{"compound": "clean TiN(100) surface", "system": "surface Ti atom (bonded to 5 N, and to Cl of the adsorbate; 0.1 Å below the adsorbate-free surface's top heavy atom; one of 4 alike) beside intact adsorbed HfCl4, adsorbate coverage of 0.86 per nm²", "method": "r²SCAN ΔSCF on r²SCAN+rVV10 geometries", "remark": "its lab check passed, but had no case like this", "XPS chemical shift of Ti 2p3/2 from the substrate component [eV]": 0.04, "Ti 2p3/2 XPS shift due to initial-state effects, measured from the substrate's own peak [eV]": 0.11, "Ti 2p3/2 core-level shift from the substrate line (final-state part only) [eV]": -0.07}
{"compound": "pristine (001) facet of C54-type TiSi₂", "system": "surface Ti atom (bonded to 8 Si, and to N of the adsorbate; 0.2 Å above the adsorbate-free surface's top heavy atom; one of 3 alike) beside reacted Ta(NMe2)5 (split into C8H24N4Ta (on Si and Ti) and C2H6N (on Ti)), adsorbate coverage of 0.64 per nm²", "method": "r²SCAN ΔSCF on r²SCAN+rVV10 geometries", "remark": "its lab check passed, but had no case like this; the thin slab distorts; the surface is metastable, as it has a lower form; other products may be lower", "XPS chemical shift of Ti 2p3/2 from the substrate component [eV]": 0.90, "Ti 2p3/2 XPS shift due to initial-state effects, measured from the substrate's own peak [eV]": 1.09, "Ti 2p3/2 core-level shift from the substrate line (final-state part only) [eV]": -0.19}